DFT results

[LAK on r2SCAN geometries] amorphous InGaZnO4 (cooled at 3 K/ps), O atom (bonded to 2 Ga and 1 Zn at 1.85 to 2.07 Å), defect-free, quenched sample 8 (remark: such values missed their lab check; a learned potential made the glass; the sign means little, as η is near 1): ¹⁷O C_Q = 2.34 MHz